r2SCAN+rVV10, from the elastic constants predicts that sulvanite-type copper niobium sulfide has a longitudinal sound speed of a polycrystal of 4.49 km/s, a shear sound speed of a polycrystal of 2.62 km/s and a Debye temperature from the elastic constants of 314 K.

NEVPT2 gives MgZn3Se4 (I-42m, no. 121) an energy of Co²⁺'s ⁴T1(F) band of 0.766 eV and an energy of Co²⁺'s ⁴T1(P) band of 2.31 eV.

DFT-HSE06 predicts that Cd8Te7S (F-43m, no. 216) has a calculated band gap of 1.30 eV.

DFT-r2SCAN predicts that the (211) surface plane of GdNiC2 (Amm2, no. 38) has a surface energy of 1.68 J/m2.